DFT results

crystal  case  theory  remark  transition level above valence band of amorphous Al2O3 (-1/-2) [eV]  transition level below conduction band of amorphous Al2O3 (-1/-2) [eV]  transition level above valence band of amorphous SiO2 (-1/-2) [eV]  transition level below conduction band of amorphous SiO2 (-1/-2) [eV]
O vacancy in the vicinity of the a-SiO<sub>2</sub>/a-Al<sub>2</sub>O<sub>3</sub> interface  2.6 Å into the amorphous Al2O3 from interface 1, at a site bonded to 3 Al  HSE06  one site in one model; a metastable level; the glass itself may hold the carrier; not converged with the cell's size; this method missed its lab check  4.93  0.51  5.44  2.03